| Formula | System | Theory | Conduction band minimum below the vacuum level [eV] | observed |
|---|---|---|---|---|
| aluminum nitride(11-20) | d_slab = 9.3 Å | DFT (r2SCAN) | 2.56 | AlN (wurtzite, P63mc): electron affinity = 1.9 eV (298 K) |
| alumina | (0001)-cut slab, roughly 9 angstroms thick | DFT-PBEsol | 1.79 | - |